Calculated properties

GGA-PBEsol gives an Ag atom occupying a Ge lattice site (6-fold site) in rhombohedral Al$_6$Ge$_5$ (space group R$\bar{3}$c, rhombohedral) (1 in 20) (remark: doubtful) an energy of substitution of 0.86 eV.
r2SCAN meta-GGA gives a neutral Ta-on-Ir antisite (site 1 of 2) in TaWIr6 (space group P4/mmm) (32-atom cell) an average DOS within approximately ±0.4 eV of the Fermi level of 0.430 states/eV per atom.
r²SCAN+rVV10 gives a neutral missing Cr atom in triclinic CrGe$_2$F$_6$ (space group P$\bar{1}$, triclinic) (36-atom cell) a net magnetic moment of the simulation cell (spin only) of 10 μ_B and a largest on-site spin moment of 3.262 μ_B.
GGA-PBEsol predicts that Cs2AgCoI4Cl2 (space group C2/m) (remark: doubtful) has a hole effective mass (harmonic mean over directions) of 1.775 m_0.
r²SCAN+rVV10 predicts that BaCoTe2O8 (space group C2/m) (remark: doubtful: it includes the strain energy of another functional's geometry) has a formation energy from the elements of -1.42 eV per atom.
HSE06 hybrid DFT predicts that a neutral missing Co atom in spinel copper cobaltite (28-atom cell) (remark: doubtful: the run may have ended in a false, metastable or unconverged electronic or spin state) has an average DOS within approximately ±0.4 eV of the Fermi level of 0.094 states/eV per atom and a spin polarization ratio near the Fermi energy of -99.21 %.
HSE06 hybrid DFT predicts that the (100) surface plane of tetragonal CuAg (space group P4/nmm, tetragonal) (5.7 Å film) has a calculated electronic band gap of 0.00 eV.
GGA-PBEsol gives the neutral H interstitial in rhombohedral PtY$_8$Se$_3$S$_4$ (space group R$\bar{3}$m, rhombohedral) (32-atom cell, from the pure elements) a ΔE$_f$ of -0.27 eV.
r2SCAN meta-GGA predicts that N substituting for O (next to 1 H and 1 S) in H2CoSO5 (space group C2/c) (10% N) has a lattice parameter along the a axis of 6.856 Å, a lattice constant b of 7.756 Å, a lattice parameter c of 7.390 Å, an average distance from the impurity site to the 2 nearest atoms of 1.299 Å and a lattice volume change on a per-atom basis of 0.013 %.
HSEsol predicts that Ir2MnTe6 (space group C2/m) has a largest on-site spin moment of 4.171 μ_B.
DFT-LDA gives As substituting for Sn in Fe2TlSnO6 (space group R3) (1 in 4) (remark: doubtful: the cells may differ in a second way, such as a distortion that only some of them made, so their differences needn't come from the stated change) an average DOS within approximately ±0.4 eV of the Fermi level of 0.493 states/eV per atom, a spin polarization ratio near the Fermi energy of -12.30 % and a net magnetic moment of the simulation cell (spin only) of 1.723 μ_B.
r2SCAN meta-GGA predicts that a Ta atom occupying a Nb lattice site in monoclinic Al$_6$MoNb (space group C2/m, monoclinic) (1 in 4) has an average DOS within approximately ±0.4 eV of the Fermi level of 0.225 states/eV per atom, a spin polarization ratio near the Fermi energy of 16.73 %, a net magnetic moment of the simulation cell (spin only) of 2.493 μ_B and a largest on-site spin moment of 0.530 μ_B.
r2SCAN meta-GGA predicts that a Si atom occupying a Bi lattice site in rhombohedral BiCoLa$_3$ (space group R$\bar{3}$m, rhombohedral) (1 in 7) has a lattice parameter along the a axis of 7.495 Å, a lattice parameter c of 9.190 Å, an average distance from the impurity site to the 12 nearest atoms of 3.638 Å and a lattice volume change on a per-atom basis of -0.733 %.
r2SCAN meta-GGA gives a neutral missing Sc atom in rhombohedral GaIn$_2$Sc$_2$N$_5$ (space group R$\bar{3}$m, rhombohedral) (30-atom cell) a mean outward relaxation of the nearest neighbours around the defect of 0.147 Å and a maximum displacement of a host atom from its unrelaxed position of 0.164 Å.
r²SCAN+rVV10 gives the (10-11) surface of Ta4Mo (space group R-3m) (11.5 Å film) (remark: doubtful: it includes the strain energy of another functional's geometry) a surface energy σ of 3.33 J m-2.
GGA-PBEsol predicts that rhombohedral AlCr$_3$Nb$_2$ (space group R$\bar{3}$m, rhombohedral) has an average DOS within approximately ±0.4 eV of the Fermi level of 0.638 states/eV per atom.
r2SCAN meta-GGA gives orthorhombic Cu$_3$Mg$_5$Au$_6$ (space group Amm2, orthorhombic) (remark: doubtful: the cell and its end members may not have kept one structure) a ΔH$_{mix}$ relative to Au$_3$Mg$_4$ (I4/mmm) and Au$_3$Cu$_4$ (I4/mmm) of -4.556 meV/atom.
GGA-PBEsol predicts that monoclinic Mo$_{10}$Ta (space group C2/m, monoclinic) has an average DOS within approximately ±0.4 eV of the Fermi level of 0.594 states/eV per atom, a Hill shear modulus of 125.8 GPa, a polycrystalline Young's modulus (Hill) of 327.7 GPa, a ν$_H$ of 0.302, a polycrystalline longitudinal sound velocity of 6.320 km s⁻¹ and a S-wave velocity of the polycrystalline material of 3.367 km s⁻¹.
DFT-LDA predicts that substitutional Si in fcc elemental rhodium (1 in 27) has an average DOS within approximately ±0.4 eV of the Fermi level of 1.330 states/eV per atom.
r2SCAN meta-GGA gives neutral Pb on the Se site (site 1 of 7) in monoclinic Sn$_3$Pb$_5$SSe$_7$ (space group Pm, monoclinic) (32-atom cell, from the pure elements) a ΔE$_f$ of 2.50 eV.
r²SCAN+SOC gives a Pb atom occupying a Ge lattice site in tetragonal Cu$_2$Au$_3$Ge (space group P4/mmm, tetragonal) (1 in 4) an average DOS within approximately ±0.4 eV of the Fermi level of 0.311 states/eV per atom.
GGA-PBEsol gives Pt5Ni (space group P-62m) an average DOS within approximately ±0.2 eV of the Fermi level of 1.866 states/eV per atom, a spin polarization ratio near the Fermi energy of -23.10 % and a largest on-site spin moment of 0.784 μ_B.
MACE-MPA-0 (machine-learned potential) gives orthorhombic YbCsI$_3$ (space group Pnma, orthorhombic) a formation energy from the elements of -1.78 eV per atom.
GGA-PBEsol gives a Pt atom occupying a Pd lattice site (5-fold site) in rhombohedral Sn$_2$Pd$_4$Mg (space group R$\bar{3}$m, rhombohedral) (1 in 16) an energy of substitution of 0.12 eV.